1. reaction Ru(acac)2(CO)2(g) + 25 O3(g) → Ru(s) + 12 CO2(g) + 25 O2(g) + 7 H2O(g), acac: acetylacetonate: r2SCAN+rVV10//rev-vdW-DF2 (remark: this method missed its lab check, putting depositions too far uphill) electronic reaction energy -95.53 eV, reaction free energy with each gas at 1 bar (200 °C) -107.49 eV, reaction free energy with each gas at 1 bar (300 °C) -110.04 eV, reaction free energy with each gas at 1 bar (400 °C) -112.54 eV
2. reaction Rh(cod)Cp(g) + 35/2 HCHO(g) → Rh(s) + 35/2 CO(g) + 13 CH4(g), cod: 1,5-cyclooctadiene: RPBE//rev-vdW-DF2 (remark: this method missed its lab check, putting depositions too far uphill) electronic reaction energy -9.72 eV, reaction free energy with each gas at 1 bar (200 °C) -18.44 eV, reaction free energy with each gas at 1 bar (300 °C) -20.16 eV, reaction free energy with each gas at 1 bar (400 °C) -21.85 eV
3. reaction Ir(CH2CHCHCH2)Cp(g) + 81/8 O2(g) → Ir(s) + 9 CO2(g) + 13/4 H2(g) + 9/4 H2O(g): optB88-vdW//rev-vdW-DF2 (remark: this method missed its lab check, putting depositions too far uphill) electronic reaction energy -42.85 eV, reaction free energy with each gas at 1 bar (200 °C) -44.85 eV, reaction free energy with each gas at 1 bar (300 °C) -45.21 eV, reaction free energy with each gas at 1 bar (400 °C) -45.59 eV
4. the reaction Mo(PhMe)2(g) + 7 chd(g) → Mo(s) + 28/3 C6H6(g) + 8 H2(g), chd: 1,3-cyclohexadiene: rev-vdW-DF2 (remark: this method missed its lab check, putting depositions too far uphill) electronic reaction energy -1.60 eV, reaction free energy with each gas at 1 bar (200 °C) -8.49 eV, reaction free energy with each gas at 1 bar (300 °C) -9.59 eV, reaction free energy with each gas at 1 bar (400 °C) -10.71 eV
5. the reaction Ti(N(CH3)2)3Cp(g) + 8 Al(CH3)2Cl(g) + 9/2 H2(g) → Al3Ti(s) + AlCp(g) + 4 Al(CH3)Cl2(g) + 3 CH3NCH2(g) + 12 CH4(g): rev-vdW-DF2 (remark: this method missed its lab check, putting depositions too far uphill) electronic reaction energy -2.22 eV, reaction free energy with each gas at 1 bar (200 °C) -4.82 eV, reaction free energy with each gas at 1 bar (300 °C) -5.44 eV, reaction free energy with each gas at 1 bar (400 °C) -6.03 eV
6. the reaction Ta(CH3)3Cl2(g) + 2 Si3H8(g) → TaSi2(s) + SiCl2(g) + 3 SiH3CH3(g) + 7/2 H2(g): RPBE//rev-vdW-DF2 (remark: this method missed its lab check, putting depositions too far uphill) electronic reaction energy -1.93 eV, reaction free energy with each gas at 1 bar (200 °C) -4.22 eV, reaction free energy with each gas at 1 bar (300 °C) -4.66 eV, reaction free energy with each gas at 1 bar (400 °C) -5.09 eV
7. reaction 4 RuSi(s) + Ru(Me-amd)2(CO)2(g) → Si3N4(s) + SiO2(s) + 5 Ru(s) + 11/2 C(s) + 9/2 CH4(g), Me-amd: N,N'-dimethylacetamidinate: RPBE//rev-vdW-DF2 (remark: this method missed its lab check, putting depositions too far uphill) electronic reaction energy -9.38 eV, reaction free energy with each gas at 1 bar (200 °C) -10.67 eV, reaction free energy with each gas at 1 bar (300 °C) -10.87 eV, reaction free energy with each gas at 1 bar (400 °C) -11.06 eV
8. reaction Co(acac)3(g) + 1/2 H2(g) + 2 SiH4(g) → CoSi2(s) + 2 CH2CO(g) + 5 C2H4(g) + CO(g) + 3 H2O(g), acac: acetylacetonate: optB88-vdW//rev-vdW-DF2 (remark: this method missed its lab check, putting depositions too far uphill) electronic reaction energy 4.99 eV, reaction free energy with each gas at 1 bar (200 °C) -1.03 eV, reaction free energy with each gas at 1 bar (300 °C) -2.27 eV, reaction free energy with each gas at 1 bar (400 °C) -3.49 eV
9. reaction Ni(iPr-dad)2(g) + 3 SiH2I2(g) → NiSi2(s) + 2 CH3CN(g) + SiI2(g) + 5 C2H2(g) + 2 HCN(g) + 8 H2(g) + 4 HI(g), iPr-dad: 1,4-diisopropyl-1,4-diazabutadiene: optB88-vdW//rev-vdW-DF2 (remark: this method missed its lab check, putting depositions too far uphill) electronic reaction energy 22.39 eV, reaction free energy with each gas at 1 bar (200 °C) 7.28 eV, reaction free energy with each gas at 1 bar (300 °C) 4.66 eV, reaction free energy with each gas at 1 bar (400 °C) 2.02 eV
10. reaction 3 RhSi(s) + RhH(PF3)4(g) → 4/3 Rh2P(s) + 4/3 RhP2(s) + 3 SiF4(g) + 1/2 H2(g): rev-vdW-DF2 (remark: this method missed its lab check, putting depositions too far uphill) electronic reaction energy -9.03 eV, reaction free energy with each gas at 1 bar (200 °C) -10.51 eV, reaction free energy with each gas at 1 bar (300 °C) -10.79 eV, reaction free energy with each gas at 1 bar (400 °C) -11.06 eV
11. reaction Ru(Me-amd)2(CO)2(g) → Ru(s) + 9/2 C(s) + CO2(g) + 2 N2(g) + 9/2 CH4(g), Me-amd: N,N'-dimethylacetamidinate: optB88-vdW//rev-vdW-DF2 (remark: this method missed its lab check, putting depositions too far uphill) electronic reaction energy -3.38 eV, reaction free energy with each gas at 1 bar (200 °C) -7.69 eV, reaction free energy with each gas at 1 bar (300 °C) -8.48 eV, reaction free energy with each gas at 1 bar (400 °C) -9.26 eV
12. reaction NiCp2(g) + SiH4(g) → NiSi(s) + 2 CpH(g) + H2(g): r2SCAN+rVV10//rev-vdW-DF2 (remark: this method missed its lab check, putting depositions too far uphill) electronic reaction energy -1.69 eV, reaction free energy with each gas at 1 bar (200 °C) -2.18 eV, reaction free energy with each gas at 1 bar (300 °C) -2.30 eV, reaction free energy with each gas at 1 bar (400 °C) -2.42 eV
13. the reaction 3 Al(CH3CH(CH2)CH3)3(g) + Cu(P(CH3)3)Cp(g) → CuAl2(s) + Al(CH3CH(CH2)CH3)2Cp(g) + 7 CH3C(CH2)CH3(g) + P(CH3)3(g) + 7/2 H2(g): r2SCAN+rVV10//rev-vdW-DF2 (remark: this method missed its lab check, putting depositions too far uphill) electronic reaction energy 4.32 eV, reaction free energy with each gas at 1 bar (200 °C) -2.61 eV, reaction free energy with each gas at 1 bar (300 °C) -3.83 eV, reaction free energy with each gas at 1 bar (400 °C) -5.06 eV
14. reaction CoSi(s) + SiH4(g) → CoSi2(s) + 2 H2(g): optB88-vdW//rev-vdW-DF2 (remark: not checked against measurements) electronic reaction energy -0.32 eV, reaction free energy with each gas at 1 bar (200 °C) -0.84 eV, reaction free energy with each gas at 1 bar (300 °C) -0.93 eV, reaction free energy with each gas at 1 bar (400 °C) -1.04 eV
15. the reaction 3/2 TiSi(s) + SiH3Cl(g) → 5/4 TiSi2(s) + 1/4 TiCl4(g) + 3/2 H2(g): r2SCAN+rVV10//rev-vdW-DF2 (remark: this method missed its lab check, putting depositions too far uphill) electronic reaction energy -0.27 eV, reaction free energy with each gas at 1 bar (200 °C) -0.65 eV, reaction free energy with each gas at 1 bar (300 °C) -0.72 eV, reaction free energy with each gas at 1 bar (400 °C) -0.79 eV
16. the reaction 2 TaBr5(g) + 13/3 [Al(CH3)2Cl]2(g) → Ta2Al(s) + 13/3 Al(CH3)Cl2(g) + 10/3 AlBr3(g) + 13 CH3(g): r2SCAN+rVV10//rev-vdW-DF2 (remark: this method missed its lab check, putting depositions too far uphill) electronic reaction energy 25.05 eV, reaction free energy with each gas at 1 bar (200 °C) 13.32 eV, reaction free energy with each gas at 1 bar (300 °C) 11.19 eV, reaction free energy with each gas at 1 bar (400 °C) 9.10 eV
17. the reaction 1/2 Ir(s) + N2O(g) → 1/2 IrO2(s) + N2(g): RPBE//rev-vdW-DF2 (remark: not checked against measurements) electronic reaction energy -1.30 eV, reaction free energy with each gas at 1 bar (200 °C) -1.23 eV, reaction free energy with each gas at 1 bar (300 °C) -1.21 eV, reaction free energy with each gas at 1 bar (400 °C) -1.19 eV
18. the reaction Ti(N(CH3)2)2Cl2(g) + Si3H8(g) → TiSi2(s) + 2 CH3NCH2(g) + SiCl2(g) + 5 H2(g): RPBE//rev-vdW-DF2 (remark: this method missed its lab check, putting depositions too far uphill) electronic reaction energy 3.75 eV, reaction free energy with each gas at 1 bar (200 °C) -0.19 eV, reaction free energy with each gas at 1 bar (300 °C) -0.89 eV, reaction free energy with each gas at 1 bar (400 °C) -1.59 eV
19. reaction 6/13 Al3Ta(s) + Al(CH3)2Cl(g) → 0.5128 Al4C3(s) + 1/3 AlCl3(s) + 6/13 TaC(s) + 3 H2(g): RPBE//rev-vdW-DF2 (remark: this method missed its lab check, putting depositions too far uphill) electronic reaction energy 1.08 eV, reaction free energy with each gas at 1 bar (200 °C) -0.02 eV, reaction free energy with each gas at 1 bar (300 °C) -0.14 eV, reaction free energy with each gas at 1 bar (400 °C) -0.27 eV
20. WF₆(g) + 3/2 SiH₂I₂(g) → W(s) + 3/2 SiF₄(g) + 3 HI(g): RPBE//rev-vdW-DF2 (remark: this method missed its lab check, putting depositions too far uphill) electronic reaction energy -2.63 eV, reaction free energy with each gas at 1 bar (200 °C) -3.85 eV, reaction free energy with each gas at 1 bar (300 °C) -4.08 eV, reaction free energy with each gas at 1 bar (400 °C) -4.31 eV
21. reaction 33/2 Mo(s) + MoHCp(CO)3(g) → 8 Mo2C(s) + 3/2 MoO2(s) + 3 H2(g): RPBE//rev-vdW-DF2 (remark: this method missed its lab check, putting depositions too far uphill) electronic reaction energy -5.79 eV, reaction free energy with each gas at 1 bar (200 °C) -6.93 eV, reaction free energy with each gas at 1 bar (300 °C) -7.00 eV, reaction free energy with each gas at 1 bar (400 °C) -7.09 eV
22. reaction Ti(N(CH3)2)3Cp(g) + 1/2 [AlI3]2(g) + 7/2 H2(g) → TiAl(s) + CpH(g) + 3 HN(CH3)2(g) + 3 HI(g): rev-vdW-DF2 (remark: this method missed its lab check, putting depositions too far uphill) electronic reaction energy 4.70 eV, reaction free energy with each gas at 1 bar (200 °C) 3.15 eV, reaction free energy with each gas at 1 bar (300 °C) 2.78 eV, reaction free energy with each gas at 1 bar (400 °C) 2.44 eV
23. reaction 13 NiSi(s) + Ni(CH2CHCH2)2(g) → 7 Ni2Si(s) + 6 SiC(s) + 5 H2(g): rev-vdW-DF2 (remark: this method missed its lab check, putting depositions too far uphill) electronic reaction energy -2.92 eV, reaction free energy with each gas at 1 bar (200 °C) -5.70 eV, reaction free energy with each gas at 1 bar (300 °C) -6.09 eV, reaction free energy with each gas at 1 bar (400 °C) -6.47 eV
24. reaction Ni(acac)2(g) + AlI3(g) + 5/2 H2(g) → NiAl(s) + 2 CH3CCC(CH3)O(g) + 2 H2O(g) + 3 HI(g), acac: acetylacetonate: r2SCAN+rVV10//rev-vdW-DF2 (remark: this method missed its lab check, putting depositions too far uphill) electronic reaction energy 5.69 eV, reaction free energy with each gas at 1 bar (200 °C) 3.11 eV, reaction free energy with each gas at 1 bar (300 °C) 2.59 eV, reaction free energy with each gas at 1 bar (400 °C) 2.08 eV
25. the reaction Rh(hfac)(CO)2(g) → Rh(s) + 15/4 C(s) + 5/4 CF4(g) + 2 CO2(g) + HF(g), hfac: hexafluoroacetylacetonate: optB88-vdW//rev-vdW-DF2 (remark: this method missed its lab check, putting depositions too far uphill) electronic reaction energy -3.15 eV, reaction free energy with each gas at 1 bar (200 °C) -5.20 eV, reaction free energy with each gas at 1 bar (300 °C) -5.60 eV, reaction free energy with each gas at 1 bar (400 °C) -5.99 eV
26. reaction Ru(Me-amd)2(CO)2(g) + 6 AlH3(N(CH3)3)(g) → RuAl6(s) + 6 N(CH3)3(g) + 2 CH3CHNCH3(g) + CH3NCH2(g) + 2 CO(g) + 7 H2(g) + NH3(g), Me-amd: N,N'-dimethylacetamidinate: RPBE//rev-vdW-DF2 (remark: this method missed its lab check, putting depositions too far uphill) electronic reaction energy -2.33 eV, reaction free energy with each gas at 1 bar (200 °C) -10.07 eV, reaction free energy with each gas at 1 bar (300 °C) -11.60 eV, reaction free energy with each gas at 1 bar (400 °C) -13.14 eV
27. reaction 10 TaN(s) + (CH3)2NNH2(g) → 2 Ta5N6(s) + 2 CH4(g): optB88-vdW//rev-vdW-DF2 (remark: not checked against measurements) electronic reaction energy -3.68 eV, reaction free energy with each gas at 1 bar (200 °C) -4.66 eV, reaction free energy with each gas at 1 bar (300 °C) -4.81 eV, reaction free energy with each gas at 1 bar (400 °C) -4.95 eV
28. reaction 12/7 Ni2Si(s) + Ni(CH2CHCH2)Cp(g) → 1/7 Ni31Si12(s) + 11/2 C(s) + 5/2 CH4(g): rev-vdW-DF2 (remark: this method missed its lab check, putting depositions too far uphill) electronic reaction energy -4.57 eV, reaction free energy with each gas at 1 bar (200 °C) -5.32 eV, reaction free energy with each gas at 1 bar (300 °C) -5.46 eV, reaction free energy with each gas at 1 bar (400 °C) -5.59 eV
29. reaction 4 RuAl(s) + Ru(acac)3(g) → 2 Al2O3(s) + 5 Ru(s) + 39/4 C(s) + 21/4 CH4(g), acac: acetylacetonate: optB88-vdW//rev-vdW-DF2 (remark: this method missed its lab check, putting depositions too far uphill) electronic reaction energy -20.87 eV, reaction free energy with each gas at 1 bar (200 °C) -22.78 eV, reaction free energy with each gas at 1 bar (300 °C) -23.10 eV, reaction free energy with each gas at 1 bar (400 °C) -23.39 eV
30. reaction 1/2 [ScCl3]2(g) + 3 [AlI3]2(g) + 6 H2(g) → Al3Sc(s) + 3 AlClI2(g) + 12 HI(g): optB88-vdW//rev-vdW-DF2 (remark: this method missed its lab check, putting depositions too far uphill) electronic reaction energy 15.28 eV, reaction free energy with each gas at 1 bar (200 °C) 10.75 eV, reaction free energy with each gas at 1 bar (300 °C) 9.92 eV, reaction free energy with each gas at 1 bar (400 °C) 9.10 eV
31. the reaction Co(Me-amd)2(g) + SiHCl3(g) → CoSi(s) + 2 CH3NCNCH3(g) + C2H4(g) + 3 HCl(g), Me-amd: N,N'-dimethylacetamidinate: r2SCAN+rVV10//rev-vdW-DF2 (remark: this method missed its lab check, putting depositions too far uphill) electronic reaction energy 4.11 eV, reaction free energy with each gas at 1 bar (200 °C) 1.02 eV, reaction free energy with each gas at 1 bar (300 °C) 0.45 eV, reaction free energy with each gas at 1 bar (400 °C) -0.12 eV
32. the reaction 3 Al(CH3CH(CH2)CH3)3(g) + RhF6(g) → RhAl(s) + 2 AlF3(g) + 9 CH3C(CH2)CH3(g) + 9/2 H2(g): optB88-vdW//rev-vdW-DF2 (remark: this method missed its lab check, putting depositions too far uphill) electronic reaction energy -10.54 eV, reaction free energy with each gas at 1 bar (200 °C) -20.02 eV, reaction free energy with each gas at 1 bar (300 °C) -21.72 eV, reaction free energy with each gas at 1 bar (400 °C) -23.42 eV